Simulation summary

Formula & Symmetry & Case & Functional & Remark & Result \\
\hline
InAl3Sb2As2 & Amm2 & - & PBE+D4 & - & me* 0.08 mₑ \\
Ag6AsPO8 & P23 & under 8 GPa & SCAN & doubtful: so small a gap may close between the k-points & theoretical VBM–CBM gap 0.03 eV \\